First-principles data

barium zirconium oxide Ba4Zr3O10 in I4/mmm, no. 139, neutral oxygen vacancy (V_O), lattice site 4e, (x, y, z) = (0, 0, 0.21), at the O-rich chemical potential / r2SCAN / formation energy of the unrelaxed defect: 6.80 eV / change in net magnetic moment: 0.0 μB
AgCuHgGeS4 (001) in I-4, no. 82, top layer a half layer of AgCu, then 2 S, from the bulk band edges / r2SCAN / IP: 4.96 eV
indium gallium zinc oxide (ZnInGaO4) in R3m, no. 160, tantalum-on-indium substitution (Ta_In) / DD-RSH-CAM (remark: further charges may be stable) / (2+/+) thermodynamic transition level above the valence band edge: 4.36 eV / (2+/+) thermodynamic transition level below the conduction band edge: 0.11 eV / (+/0) thermodynamic transition level above the valence band edge: 4.44 eV / (+/0) thermodynamic transition level below the conduction band edge: 0.03 eV
Ba2Ge2Te5 in Pna21, O on Te's site, site 4a at 0.06 0.68 0.95 / r²SCAN+rVV10 with HSE06 band edges / full width at half maximum of the emission band at 300 K for hole capture at charge -2: 0.37 eV
CuIn2PS2 in I-4m2, no. 119, indium on the copper site (In_Cu), in the growth environment that most promotes this defect / r²SCAN with HSE06 band edges (remark: further charges may be stable) / defect formation energy of the +2 charge state for E_F at the valence band edge: -0.82 eV / defect formation energy of the +1 charge state for E_F at the valence band edge: 0.11 eV / defect formation energy of the 0 charge state for E_F at the valence band edge: 1.08 eV
ordered MgTe0.25Se0.5S0.25 (001) in P-4m2, no. 115, top layer a half layer of Te, then Mg / r²SCAN+rVV10 / height of occupied surface states above the valence-band maximum (VBM): 1.09 eV / mean in-plane tensile surface stress: 0.8 N/m
HgZnSe2 in Pna21, Se on Hg's site, in the growth that favours it most / r²SCAN+rVV10 with HSE06 band edges / formation energy ΔE_f with the Fermi level at the center of the bandgap: 1.30 eV
AgCuCdSiSe4 in I-4, no. 82, nitrogen-on-selenium substitution (N_Se) / r²SCAN with HSE06 band edges (remark: further charges may be stable) / (0/-) thermodynamic transition level above the valence band edge: 0.38 eV / (0/-) thermodynamic transition level below the conduction band edge: 0.99 eV